{"compound": "GaInBa₂O₅", "space_group": "Imma", "system": "vacancy on the barium sublattice (VBa)", "method": "r2SCAN with HSE06 band edges", "remark": "further charges may be stable", "ZPL of the conduction-band-to-defect transition (initial charge state -1) [eV]": 2.29, "lattice reorganization energy λ (e⁻ capture, initial q = -1) [eV]": 0.92, "average vibrational quantum for electron capture by a centre of charge -1 [meV]": 43, "Huang–Rhys factor (lower bound) for electron capture in the -1 charge state": 21.5, "classical NMP barrier (e⁻ capture, initial charge state -1) [eV]": 0.52, "emission peak energy for radiative electron capture in charge state -1 [eV]": 1.38}
{"compound": "rhombohedral lanthanum gallate", "system": "vacancy on the gallium sublattice (VGa)", "method": "r2SCAN with HSE06 band edges", "remark": "further charges may be stable", "ZPL of the conduction-band-to-defect transition (initial charge state -2) [eV]": 4.03, "lattice reorganization energy λ (e⁻ capture, initial q = -2) [eV]": 1.06, "average vibrational quantum for electron capture by a centre of charge -2 [meV]": 47, "Huang–Rhys factor (lower bound) for electron capture in the -2 charge state": 22.6, "classical NMP barrier (e⁻ capture, initial charge state -2) [eV]": 2.08, "emission peak energy for radiative electron capture in charge state -2 [eV]": 2.97}
{"compound": "La3GaO6", "space_group": "Cmc21", "system": "interstitial Ga", "method": "r2SCAN with HSE06 band edges", "remark": "further charges may be stable", "0–0 transition energy for hole capture starting from charge state +1 [eV]": 2.75, "Franck-Condon shift d_FC for capture of a hole by a center of charge +1 [eV]": 1.21, "⟨ħω⟩ (h⁺ capture, initial q = +1) [meV]": 50, "HR factor S, lower limit (h⁺ capture, charge state +1)": 24.1, "classical barrier for nonradiative hole capture in charge state +1 [eV]": 0.49, "E_em (radiative h⁺ capture, initial charge +1) [eV]": 1.54}
{"compound": "Sn₇TiO₁₆", "space_group": "Immm", "system": "fluorine-for-oxygen substitution (FO), crystallographic site 8l, atomic coordinates 0, 0.19, 0.12", "method": "r2SCAN with HSE06 band edges", "remark": "further charges may be stable", "0–0 transition energy for hole capture starting from charge state 0 [eV]": 2.75, "Franck-Condon shift d_FC for capture of a hole by a center of charge 0 [eV]": 0.81, "⟨ħω⟩ (h⁺ capture, initial q = 0) [meV]": 76, "HR factor S, lower limit (h⁺ capture, charge state 0)": 10.6, "classical barrier for nonradiative hole capture in charge state 0 [eV]": 1.17, "E_em (radiative h⁺ capture, initial charge 0) [eV]": 1.95}